DFT results

PBEsol on HSE06 geometries predicts that a complex of a C atom occupying an O lattice site and a Sc atom occupying a Hf lattice site in HfZrO4 (space group Pc, #7) (polar orthorhombic phase, Hf and Zr in alternate (001) planes, charge 0, spin 1/2, on the O site with 2 Hf and 1 Zr at a mean 2.11 Å, about C1 symmetry, nucleus: Zr with 6 O at 2.04 to 2.34 Å and 1 C at 2.36 Å, 2.36 Å from the atom with the most spin) (remark: this charge is never the stable one) has a C_Q(⁹¹Zr) of -38.2 MHz and a Voronoi spin population of the atom of 0.070 electrons.